NbZrCrN3 (I4mm), -0.5% biaxial strain in the (001) plane
functional: DFT-PBE
remark: doubtful: differences from other cells or methods may come from unequal k-meshes, smearings or other settings
maximum local spin moment: 2.152 μ_B

YScSi2O7 (C2), +3% biaxial strain in the (010) plane
functional: DFT-PBE
E_strain: 16.91 meV atom⁻¹
avg. in-plane stress (+ = tension): 7.219 GPa

Re4Ni8Ga3Ge (R-3m)
functional: DFT-PBE
lattice constant a: 4.135 Å
cell length c: 41.33 Å

MnNiP (P-62m)
functional: SCAN
remark: doubtful: it includes the strain energy of another functional's geometry
formation energy from the elements: -0.60 eV/atom

CrTaTe4 (P2/m), +2% uniaxial strain along [010]
functional: DFT (LDA)
magnetic moment: 0.41 μ_B/atom

NaBiSeTe (P3m1)
functional: DFT-PBEsol
lattice constant a: 5.074 Å
cell length c: 6.213 Å
calculated density: 5.257 g/cm^3
⟨d_NN⟩: 2.894 Å

ordered Mo0.5W0.5Se2, sheet
functional: DFT-PBE
lattice constant a: 3.294 Å
lattice parameter b: 5.955 Å
⟨d_NN⟩: 2.554 Å
thickness d from the bottommost to the topmost atom: 3.766 Å

HfSn3O8 (C222), -0.75% biaxial strain in the (001) plane
functional: DFT-r2SCAN
theoretical direct gap E_g,dir: 3.289 eV